Simulation summary

When InAu$_{2}$Mg$_{3}$ (Pmc2$_{1}$, no. 26) is calculated with r²SCAN, the DOS near E$_{F}$ (about ±0.4 eV) is 0.285 states/eV per atom. When a PdK$_{2}$S$_{2}$(010) slab (Cmc2$_{1}$, no. 36) (22.9 Å thick film) is calculated with LDA (remark: doubtful: it includes the strain energy of another functional's geometry), the surface formation energy is 0.58 J/m^2. When neutral V$_{\mathrm{Si}}$ in ordered Ge$_{0.75}$Si$_{0.25}$ (R-3, no. 148) (Si-rich environment, 64 atoms per supercell) is calculated with r²SCAN, the formation enthalpy is 0.99 eV. When Ti3Nb3Ge4 (Amm2) is calculated with LDA, the DOS near E$_{F}$ (about ±0.4 eV) is 0.476 states/eV per atom. When ordered Hg$_{0.75}$Zn$_{0.25}$Te (I-42m, no. 121) is calculated with PBEsol, the formation enthalpy is -0.21 eV per atom. When Mo$_{3}$Nb$_{2}$Ta (Pmma, no. 51) is calculated with PBEsol, the formation enthalpy is -0.09 eV per atom. We ran optPBE-vdW on a L12 Rh$_{3}$Ta(111) slab (11.1 Å thick film) and found that its DOS near E$_{F}$ (about ±0.2 eV) is 0.839 states/eV per atom. When neutral V$_{\mathrm{Sn}}$ in Sn$_{2}$Rh$_{3}$Y (P6mm, no. 183) (36-atom supercell) is calculated with r²SCAN, the mean outward NN displacement Δr around the defect is 0.007 angstrom and the displacement d$_{max}$ of the most displaced host atom is 0.180 angstrom. When neutral V$_{\mathrm{Br}}$ (site 1 of 2) in SbBrCl$_{3}$ (P1, no. 1) (vs. pure elements, 30 atoms/cell) is calculated with HSE06+D3(BJ) (remark: doubtful: it includes the strain energy of another functional's geometry), the formation enthalpy is 1.20 eV. When BiCu$_{6}$SbSe$_{8}$ (Amm2, no. 38) is calculated with r²SCAN, the formation enthalpy is -0.19 eV per atom. We ran HSE06 on As substituting for Se in CsGaSe2 (C2/c) (1 in 16) and found that its lattice constant a is 7.923 angstrom, its cell length b is 12.78 angstrom, its lattice parameter c is 6.209 angstrom, its mean dopant-site bond length (CN = 2) is 2.458 angstrom and its ΔV/V (per-atom volumes) is 0.253 %. When Fe6ZrGe4 (R-3m) is calculated with PBEsol (remark: not the ground state), the calculated bandgap energy is 0.00 eV. When Sr2In3GaO8 (R-3m) is calculated with r2SCAN+D3(BJ)-ATM, the electron effective mass is 0.30 m_0. We ran HISS on ordered Ba$_{2.5}$Sr$_{0.5}$Zn$_{3}$Ga (P1, no. 1) (middle dopant pair) (remark: doubtful: it includes the strain energy of another functional's geometry) and found that its pair interaction energy (negative = attractive) is 0.070 eV. When an Al$_{4}$CuTi$_{2}$(11-20) slab (R3m, no. 160) (5.6 Å thick film) is calculated with HSE12, the calculated bandgap energy is 0.00 eV. When Pb$_{5}$SnS$_{3}$Te$_{3}$ (Cm, no. 8) is calculated with PET-OMat-S (machine-learned potential), the formation enthalpy is -0.42 eV per atom. We ran vdW-DF2 on RuPrSi$_{2}$ (P2$_{1}$/m, no. 11) and found that its net magnetic moment μ is 0.56 Bohr magnetons per atom. We ran r²SCAN on Ge$_{\mathrm{N}}$ (site 5 of 6) in barium diazide (P2$_{1}$/m, no. 11) (1 out of 48) (remark: doubtful: this method may have relaxed the cell to another structure than the given one) and found that its substitutional energy is 3.91 eV. We ran AM05 on neutral V$_{\mathrm{Ge}}$ (site 1 of 3) in Sn$_{7}$Ge$_{3}$Si$_{4}$ (P1, no. 1) (42-atom supercell) (remark: doubtful: a label or description may not fit the structure that was computed) and found that its DOS near E$_{F}$ (about ±0.4 eV) is 0.232 states/eV per atom. When the (110) surface of Ta2CN (Cmc21) (12.4 Å film) is calculated with mBEEF, the DOS near E$_{F}$ (about ±0.2 eV) is 0.432 states/eV per atom. We ran r²SCAN on Al substituting for Si in BaScSi (P4/nmm) (1 in 8) and found that its DOS near E$_{F}$ (about ±0.4 eV) is 0.766 states/eV per atom. When a Ti$_{2}$ZrScP$_{2}$(100) slab (I4mm, no. 107) (5.5 Å thick film) is calculated with HSE06, the calculated bandgap energy is 0.00 eV. We ran r²SCAN on a SnGaBaH(11-20) slab (P3m1, no. 156) (6.8 Å thick film) (remark: doubtful: the cells may differ in a second way, such as a distortion that only some of them made, so their differences needn't come from the stated change) and found that its surface formation energy is 0.72 J/m^2. When Ti3TaN (Pm-3m) is calculated with r²SCAN, the lattice constant a is 4.163 angstrom, the mass density is 7.791 g/cm3, the nearest-neighbor distance averaged over all atoms is 2.254 angstrom and the average distance from Ti to its 2 nearest neighbors is 2.082 angstrom.